{"compound": "Pt₃CuAl₂", "space_group": "P3m1, trigonal", "method": "DFT (PBEsol)", "formation energy from the elements [eV per atom]": -0.50}
{"compound": "PtPd₃Fe₄", "space_group": "I4/mmm, tetragonal", "method": "PET-OMat-S (machine-learned potential)", "formation energy from the elements [eV per atom]": -0.10}
{"compound": "Co₃CuIn₄", "space_group": "P3m1, trigonal", "method": "optB86b-vdW", "remark": "doubtful: it includes the strain energy of another functional's geometry", "formation energy from the elements [eV per atom]": 0.38}
{"compound": "Fe₆Ga₂N", "space_group": "Fm3̄m, cubic", "method": "revTPSS", "remark": "doubtful: it includes the strain energy of another functional's geometry", "formation energy from the elements [eV per atom]": -0.11}
{"compound": "ordered BaCuCrTe₀.₅S₂.₅", "space_group": "Pm, monoclinic", "method": "DFT (PBEsol)", "formation energy from the elements [eV per atom]": -0.98}
{"compound": "ordered NbS₀.₅Se₀.₅Te", "space_group": "P3m1, trigonal", "system": "P3m1 ordering, 27% unlike pairs", "method": "r2SCAN meta-GGA", "remark": "doubtful: it includes the strain energy of another functional's geometry", "formation energy from the elements [eV per atom]": -0.78}
{"compound": "ZnSnSSe", "space_group": "P6₃mc, hexagonal", "method": "rev-vdW-DF2", "formation energy from the elements [eV per atom]": -0.45}
{"compound": "CoPtNi6", "space_group": "P-6m2", "method": "r²SCAN+rVV10", "formation energy from the elements [eV per atom]": 0.01}
{"compound": "ZrGe₂", "space_group": "P6₂22, hexagonal", "method": "r2SCAN meta-GGA", "formation energy from the elements [eV per atom]": -0.51}
{"compound": "PdCoNi₂Ge₂", "space_group": "P6̄m2, hexagonal", "method": "MS-B86bl", "formation energy from the elements [eV per atom]": -0.21}
{"compound": "Rb₂LiScH₆", "space_group": "Fm3̄m, cubic", "method": "RPA@r²SCAN", "remark": "doubtful: it includes the strain energy of another functional's geometry", "formation energy from the elements [eV per atom]": -0.39}
{"compound": "Mn₂Au₄Zn₃", "space_group": "C2/m, monoclinic", "method": "PET-OMat-S (machine-learned potential)", "formation energy from the elements [eV per atom]": -0.14}
{"compound": "Ba₂SrAg₃In₉", "space_group": "Fmm2, orthorhombic", "method": "PET-MAD-S 1.6 (machine-learned potential)", "formation energy from the elements [eV per atom]": -0.46}
{"compound": "NbRh", "space_group": "P4/mmm", "method": "PET-OMat-S (machine-learned potential)", "formation energy from the elements [eV per atom]": -0.39}
{"compound": "CuGeAsSe", "space_group": "R3m", "method": "revTPSS", "remark": "doubtful: it includes the strain energy of another functional's geometry", "formation energy from the elements [eV per atom]": -0.08}
{"compound": "Fe₃AlSiGe", "space_group": "P4/mmm, tetragonal", "method": "RPA@r²SCAN", "formation energy from the elements [eV per atom]": -0.17}